We ran r2SCAN shifted to the HSE06 gap on K3GdF6 (P21/c) and found that its optical absorption edge at 1 μm⁻¹ (direct transitions only) is 8.57 eV, its calculated excess of the optical onset over the energy gap is 0.22 eV, its optical absorption edge at 10 μm⁻¹ (direct transitions only) is 9.34 eV, its 589 nm absorption coefficient due to k-conserving transitions is 0.00 per μm and its theoretical maximum power conversion efficiency of a 0.5 μm thick solar cell from direct absorption is 0.0 %.